Computed values

compound & space group & case & theory & remark & highest zone-center phonon frequency [cm-1] \\
\hline
PdV & No. 51 & +0.75% [100] uniaxial strain & DFT-PBEsol & without LO-TO splitting & 246 \\